Within optB88-vdW//rev-vdW-DF2, the reaction cyclo[C(CH3)(NCH3)N(CH3)SiH]* → SiHN(C(CH3)(NCH3))(CH3)* on Ni/Si-terminated NiSi(010) (axes b < a < c) (remark: not checked against measurements) is found to have a reaction energy with each species adsorbed separately of -0.65 eV.
A B–Ti defect pair (B_{Si}–Ti_{Si}) in β-N4Si3 (space group P63/m, no. 176) (in its lowest form at each charge) was studied in DFT-HSE06 (remark: the pair may not be bound; the supercell may bias an open shell's anisotropy; not checked against measurements), where its ∂E^f/∂ε_biax, (001) plane, tensile ε > 0, q = -2, EF = VBM equals 5 meV/%, its minimum ∂E_form/∂ε over orientations, uniaxial tension along [100] with lateral relaxation, charge state -2, Fermi level at Ev equals -59 meV/% and its max. dE_f/dε over orientations (uniaxial stress ∥ [100], tensile ε > 0, q = -2, EF = E_VBM) equals 43 meV/%.
Within r²SCAN+rVV10, the band of the antisymmetric Si-O stretch of O bonded to Mg and two Si (one mode per cell) at the reacting site after the step Mg-O-H* + HfCl4 → Mg-O-HfCl3* + HCl (earlier: MgCp2 binds at O-H and loses Cp as CpH, then H2O replaces the grafted group's Cp with OH, releasing CpH) on α-cristobalite SiO2(101) with 4.9 single silanols per nm² (1.6 nm² cell) (remark: not checked against measurements; the product may have lower forms) is found to have an out-of-plane IR intensity per cell of 32 km/mol.
the transition state of the gas-phase protolysis Ti(NH2)2Br2 + NH3 → Ti(NH2)3Br + HBr (singlet path) was studied in ωB97X-D3(BJ), where its magnitude of the imaginary vibrational frequency equals 150 1/cm and its q_Hirshfeld (first reactant fragment) equals -0.06 e.
Within harmonic transition-state theory on RPBE//rev-vdW-DF2, the reaction Ru(acac)2* → Ru(CH3C(O)CHC(CH2)O)(acac)* + H* on Al/Ru-terminated RuAl(110) (acac: acetylacetonate) is found to have a 200 °C forward rate constant, log10(k/s⁻¹) of 12.5, a 300 °C forward rate constant, log10(k/s⁻¹) of 12.5, a 400 °C forward rate constant, log10(k/s⁻¹) of 12.6 and a lg(k_rev/s⁻¹) at 300 °C, site-normalised, unit coverages of 13.1.
Pt on the Ga site in GaN (charge +2, spin 1/2, about Cs symmetry, nucleus: Ga with 4 N at 1.92 to 1.97 Å, 3.29 Å from the atom with the most spin, mean of 2 alike) was studied in DD-PBE0 on HSE06 geometries (remark: rough, as it's sensitive to the k-mesh; the isotropic part lacks core polarization), where its gallium-69 contact hyperfine constant equals -10.0 MHz and its ⁶⁹Ga anisotropic hyperfine parameter b (A∥ = a + 2b) equals 4.23 MHz.
the reaction Si2H6* → SiH3SiH2* + H* on Si-terminated NbSi2(10-12) precovered with 7.8 CH3 per nm² (1.53 nm² cell) was studied in harmonic transition-state theory on RPBE//rev-vdW-DF2 (remark: the surface itself rearranges; an adsorbed state may be short-lived; it may split as it lands; the layer rearranges into a higher form than its reference, and a lower one may exist; may include a further rebuilding of the surface; only an estimate, as no saddle converged; the reactant is unbound in this method, so this means little), where its 200 °C forward rate constant, log10(k/s⁻¹) equals 1.2, its 300 °C forward rate constant, log10(k/s⁻¹) equals 2.8 and its 400 °C forward rate constant, log10(k/s⁻¹) equals 3.9.
Within r²SCAN+rVV10, initially bare GaAs(110), after adsorbing 5.9 Br per nm² (1.35 nm² cell) (remark: a rebuilt layer, which a real surface needn't reach; this method missed its lab check on level shifts) is found to have an E_VBM − E_vac for the upper half of the slab of -6.34 eV and a CBM of the slab's upper half vs. vacuum of -4.79 eV.
Within r²SCAN+rVV10, an adsorbed Co monomer at a type-B step (triangular microfacet) on Zr(0001) (remark: this method missed its lab check on barriers; functionals disagree on its spin; the slab's magnetism may be an artefact) is found to have a migration barrier on the upper terrace, by hopping of 0.133 eV, a diffusion barrier for hopping along the lower step edge of 0.134 eV, a step-down diffusion barrier via the hopping mechanism, relative to the upper-edge site of 1.198 eV, a Schwoebel barrier for hopping over the step edge (descent saddle less terrace saddle) of 0.944 eV, a step-descent barrier by exchange, from the upper step edge of 0.080 eV and a step-edge (Ehrlich–Schwoebel) barrier for interlayer exchange, descent saddle minus terrace saddle of -0.174 eV.
Within DFT-r2SCAN, Cd_Zn at a perfect a-type screw dislocation in the basal plane in OZn (space group P63mc, no. 186) (Burgers vector 1/3⟨11-20⟩, line along ⟨11-20⟩, core structure: shuffle set, in the middle of a six-membered ring, one defect per 12.9 Å of line) is found to have a Cd nearest-neighbour distance at the dislocation core (q = 0) of 2.19 Å, a Löwdin charge on Cd at the dislocation core in charge state 0 of 1.42 e, a separation between the most favourable binding site and the centre of the dislocation core in charge state 0 of 1.2 Å and a Voronoi excess volume, before segregation, of its most favourable core site at charge 0 of -0.4 %.
a Si dangling bond with three Si back-bonds in the near-interface region of Si(001) covered by HfSiO4 (0.5 Å into the Si from interface 2, the lower (001) face of Si against HfSiO4, total charge 0, reaction: Si-H + HF → Si-F + H2) was studied in r²SCAN+rVV10 + transition-state theory with a kT/h prefactor (remark: one path at one site in one model; not checked against measurements), where its base-10 logarithm of the zero-point-corrected forward rate in s⁻¹ at 125 °C equals -3.7, its base-10 logarithm of the zero-point-corrected forward rate in s⁻¹ at 400 °C equals 3.3, its log10(k_rev/s⁻¹) with zero-point energy correction at 125 °C equals -11.8 and its log10(k_rev/s⁻¹) with zero-point energy correction at 400 °C equals -1.5.
gaseous Co(CO)2(NO)(SMe2) (name: dicarbonyl(dimethyl sulfide)(nitrosyl)cobalt) was studied in r²SCAN-D4//ωB97X-D3(BJ) (remark: not checked against measurements; the double hybrid and the other functionals disagree), where its vertical ionization potential equals 7.55 eV.
Within HSE06 ΔSCF on r²SCAN geometries, an In atom (neighbours O at 2.16, 2.19, 2.20, 2.21, 2.23 and 2.34 Å; nearest metal Zn at 2.99 Å) in amorphous In-Ga-Zn oxide (In:Ga:Zn = 2:3:1) (defect-free, quenched sample 3) (remark: not checked against measurements; a learned potential made the glass) is found to have an In 3d binding energy relative to the average for indium in the defect-free film of 0.30 eV.
An N atom (bonded to C and Ta; accepting an H bond from O) of intact adsorbed Ta(NtBu)(NMe2)3 on surface-hydroxylated (0001) α-Al2O3 (areal density of bridging OH = 15.3 nm⁻²) (coverage 0.73 per nm²) was studied in PBEsol ΔSCF on r²SCAN+rVV10 geometries (remark: not checked against measurements), where its core-level N 1s binding-energy shift (relative to N bonded to C and Ta in gaseous Ta(NtBu)(NMe2)3) equals -0.94 eV.
Within RPBE, a threefold-coordinated As atom (two Ga neighbors, one Al neighbor, one dangling bond) near the Al2O3/As-terminated GaAs(001) interface (1.0 Å into the GaAs from interface 2, the lower As-terminated (001) face of GaAs against Al2O3, total charge 0, reaction: As-H + H′2 → As-H′ + HH′) (remark: one path at one site in one model; not checked against measurements) is found to have a barrier for the forward reaction of 1.49 eV, a reverse energy barrier of 1.66 eV and an energy difference between final and initial states, E_f − Ei of -0.17 eV.
A Si atom (bonded to 3 O at 1.65 to 1.66 Å and 1 Si at 2.49 Å; 1.4 Å from the defect's centre; 2.8 Å into the amorphous SiO2 from the Si/SiO2 interface at the channel's lower face) at an O vacancy (charge 0; 1.7 Å into the amorphous SiO2 from the SiO2/Hf0.5Zr0.5O2 interface nearest the channel's lower face) in a stack of Hf0.5Zr0.5O2/SiO2 on Si(001) was studied in r²SCAN ΔSCF on HSE06 geometries (remark: atoms' shifts narrowly missed their lab check; one small model of the interface; a final state kept from drawing electrons into an empty level; the frozen core made Si's shifts 12% too large in test molecules; includes this model's interface dipole), where its Si 2p CLS vs. the average BE inside defect-free Si equals 3.69 eV.
Within rev-vdW-DF2, the band of the rock of CH3 bonded to three Mo (the lower in wavenumber of 2 such; one mode per cell) at the reacting site after the step Pt(MeCp)Me3 → Pt(MeCp)Me2* + Me* on pristine Mo(110) slab (1.1 nm² cell) (remark: not checked against measurements; other bonds also changed, which the equation doesn't show; the product may have lower forms) is found to have an out-of-plane IR intensity per cell of 0.2 km/mol.
Within DFT-PBEsol, diffusion of O along the Σ9 (114)[1-10] symmetric tilt grain boundary of fcc Ir (remark: the same calculation in r2SCAN missed its lab check) is found to have an activation energy for diffusion along [1-10] (including any defect formation energy) of 0.54 eV, an activation energy for diffusion along [22-1] (including any defect formation energy) of 2.73 eV, an activation energy difference relative to bulk diffusion, along the easiest direction of -2.11 eV and a Qgb − Qv + E_seg (minimum over directions, E_seg < 0 for segregation) of -3.66 eV.
A Ca–Zn defect pair (Ca_{Al}–Zn_{Al}) in AlN (in its lowest form at each charge) was studied in DFT-HSE06 (remark: not checked against measurements), where its defect relaxation volume for q = 0 equals 15.7 Å^3, its slope of the defect formation energy versus biaxial strain in the (001) plane (tensile positive) for charge state 0 equals -372 meV/%, its minimum ∂E_form/∂ε over orientations, uniaxial tension along [100] with lateral relaxation, charge state 0 equals -133 meV/% and its strain derivative of the defect formation energy for uniaxial stress along [100] (tensile strain positive), charge state 0, maximum over defect orientations equals -131 meV/%.
Within harmonic transition-state theory on optB88-vdW//rev-vdW-DF2, the reaction Al(CH3)2Cl* → Al(CH3)2* + Cl* on Al/Rh-terminated RhAl(110) precovered with 5.9 Cl per nm² (1.01 nm² cell) (remark: the same calculation in rev-vdW-DF2 missed its lab check on clean surfaces' barriers; only an estimate, as no saddle converged; may be too fast, as any rise to the separated fragments isn't counted) is found to have a log10(reaction probability per collision from the gas) at 300 °C, site blocking by the layer ignored of -3.7.
An O atom (bonded to 2 Ga and 1 Zn; 2.68 Å from the defect) at an O vacancy (charge 0; the missing O was bonded to 2 Ga and 1 Zn; nearest metals Ga at 1.2 Å, Ga at 1.6 Å, Zn at 2.1 Å, Zn at 2.8 Å and Ga at 3.2 Å) in amorphous gallium-zinc oxide (1:1 Ga:Zn) was studied in HSE06 on r²SCAN geometries (remark: such values missed their lab check; a learned potential made the glass), where its oxygen-17 quadrupolar coupling C_Q equals 5.01 MHz.
A F–Zr defect pair (F_{O}–Zr_{Y}) in cubic O3Y2 (charge -1, spin 1/2, on the Y site with 6 O at a mean 2.28 Å, about C1 symmetry, nucleus: Y with 6 O at 2.23 to 2.36 Å, 3.76 Å from the atom with the most spin) was studied in PBEsol on HSE06 geometries (remark: hardly checked against measurements for such a metal; the orbital term is left out, and may be large; the isotropic part lacks core polarization), where its ⁸⁹Y Fermi contact coupling a_iso equals -18.9 MHz and its ⁸⁹Y dipolar hyperfine coupling constant T (A∥ = A_iso + 2T) equals -2.33 MHz.
The etch step (*Ge)GeCl3 + F(g) → *Ge• + GeCl3F(g) (F• breaking the last Ge-Ge back bond; once the site has reacted with 2 Cl2) on dimer-reconstructed Ge(100)-(2×1) surface with each dimer atom capped by one Cl (1.28 nm² cell) was studied in rev-vdW-DF2//r²SCAN+rVV10 (remark: not checked against measurements; includes the strain of a crowded layer), where its adsorption energy of the reactant in the initial state, negative when bound equals -0.92 eV, its reaction energy ΔE = E(separated products) − E(separated reactants) equals -4.63 eV, its reaction energy to the adsorbed products, referenced to the separated reactants, excluding desorption equals -4.94 eV and its E_des of the gaseous product equals 0.30 eV.
Within DD-PBE0 on HSE06 geometries, Os on Zr's site in monoclinic ZrO2 (space group P21/c) (charge 0, spin 1, about C1 symmetry, nucleus: Os with 6 O at 1.92 to 2.15 Å, part of the defect and with the most spin) (remark: transition-metal guests' couplings missed their lab check; the orbital term is left out, and may be large; the isotropic part lacks core polarization) is found to have a ¹⁸⁹Os anisotropic hyperfine parameter b (A∥ = a + 2b) of 47.5 MHz.
Within r²SCAN+rVV10, a free-standing (-111) film of 6 cation layers cut from monoclinic (P21/c) HfO2 (bare, doped with 1 Ca for Hf and 1 O vacancy per 44 Å² cell, dopants in the second cation layer) (remark: this method missed its lab check; includes a move of the O vacancy to the surface) is found to have an E(Ca at site) − E(Ca at mid-film), negative if favorable of -1.049 eV per Ca.
Li on Zn's site next to interstitial F in InGaZnO4 (space group P2/m) (Ga and Zn ordered in rows, charge +1, spin 3/2, about C1 symmetry, nucleus: F with 1 Li at 1.87 Å, 1 Ga at 1.92 Å and 1 Zn at 1.99 Å, part of the defect, 2.32 Å from the atom with the most spin) was studied in DFT-HSE06, where its Voronoi atomic spin population ρ equals 0.046 electrons, its PAW-sphere s spin population of the atom equals 0.001 electrons and its atomic p spin population ρp (PAW sphere) equals 0.045 electrons.
perovskite KTaO3 with 2 Nb for Ta in 8 formula units (one quasi-random cell, stress-free, space group P4mm, pseudocubic axes a ≤ b ≤ c) was studied in DFT (LDA) (remark: the same calculation in r2SCAN+rVV10 missed its lab check; functionals disagree on how polar it is; the cell is polar, so this may be a frozen ferroelectric's response; the soft mode is very sensitive to the pseudopotentials), where its frequency of the soft mode polarized along a equals 39 1/cm, its soft-mode frequency ωs in the b direction equals 39 1/cm, its soft-mode frequency (E ∥ c) equals 84 1/cm, its soft-mode fraction of the ionic dielectric constant along a equals 0.79, its soft-mode dielectric strength normalised to the sum over all polar phonons (E ∥ b) equals 0.79 and its ratio of the soft-mode dielectric strength to the ionic permittivity along c equals 0.28.
Within DFT-r2SCAN, a N–N defect pair (N_{O}–N_{O}) in ferroelectric orthorhombic HfO2 (charge +1, at a 3-fold site of O, C1 symmetry, atom: the other of the defect's two N, with 1 N, 4 Hf and 2 O as neighbours) is found to have a largest principal self-force constant with all other atoms frozen of 34.7 eV/Å², an on-site IFC (intermediate axis, other atoms fixed) of 15.1 eV/Å² and an on-site force constant along the softest direction (all other atoms fixed) of 9.15 eV/Å².
Ni impurity at the coincidence interface of (111)-oriented Cu and (0001)-oriented Ti (one solute atom per 0.66 nm², matched at 4:3 surface cells, rotated by 30°, Ti strained by -0.6% and -0.6%) was studied in RPBE (remark: not checked against measurements; an idealized interface, with no sites tried inside the Ti), where its E_seg at the most favorable segregation site, relative to a substitutional site in bulk Cu (negative if bound) equals -0.27 eV.
Within DFT-r2SCAN, an In atom (bonded to 5 O; 3.68 Å from the defect) at an O vacancy (charge +2; the missing O was bonded to 4 In; nearest metals In at 2.3 Å, In at 2.7 Å, In at 2.7 Å, In at 2.8 Å and In at 3.4 Å) in amorphous indium-zinc oxide (5:1 In:Zn) (remark: not checked against measurements; a learned potential made the glass; without the cell's charged background, about 0.2 eV higher per unit of positive charge; with the core hole its sign may differ) is found to have an initial-state In 1s core-level binding energy shift relative to the In average in the defect-free film of 0.49 eV and an initial-state In 1s core-level binding energy shift relative to the same atom in the defect-free structure of 0.20 eV.
the reaction AlHCl* → AlCl* + H* on Al-terminated D023-ZrAl3(110) was studied in rev-vdW-DF2 (remark: this method puts whole depositions too far uphill), where its reaction energy with each species adsorbed separately equals 0.11 eV.
Within r²SCAN+rVV10, the AbbA BcA-stacked SnSSe/GaSe heterobilayer with SnSSe on top (Se-Sn-S from the bottom) (sites lettered from the bottom, anions in capitals, strained to a common lattice) (remark: not checked against measurements) is found to have a calculated band gap of 0.93 eV.